Computed values

Compound, Space group, System, Functional, Remark, Result
NbWMo2S8, P1, "neutral S vacancy (site 6 of 8), 24-atom cell", r2SCAN+rVV10, -, average DOS within approximately ±0.4 eV of the Fermi level 0.229 states/eV per atom
SnPt2S2Te2Se2, -, sheet, LDA, -, electron affinity 4.48 eV
tetragonal intermetallic Ti2AgCu, P4mm, -, PBEsol, -, cell volume per atom 15.1 Å^3/atom
trigonal scandium gallium aluminum nitride ScGaAlN3, P3m1, "(11-20) slab, 9.7-Å-thick slab", PBE, -, electron affinity 2.60 eV
Ge3Si7, Imm2, -, PBEsol, -, E_form 0.02 eV/atom
wurtz-stannite Cu2MgSe4Si, -, -, HSE06, -, calculated band gap 2.13 eV
hexagonal intermetallic LiMg2, P63/mmc, -, r2SCAN+D3(BJ), doubtful, average DOS within approximately ±0.2 eV of the Fermi level 0.362 states/eV per atom
rhombohedral AlCTa2, R-3m, "(11-20) slab, 6.2-Å-thick slab", PBE, doubtful: it includes the strain energy of another functional's geometry, surface energy 2.62 J/m²